First-principles data

Sc$_{3}$Sn$_{7}$ (Cmmm) by r2SCAN → DOS(E$_{F}$) 0.36 per eV per atom